Simulation summary

Formula & System & Theory & low-frequency dielectric constant for E ⊥ c, clamped cell & Clamped static relative permittivity along the c axis \\
\hline
wurtzite AlN with Be on 4.17% of the cation sites and Sn on 4.17% of the cation sites & stress-free, one quasi-random Al44Be2Sn2N48 cell & LDA & 8.40 & 9.90 \\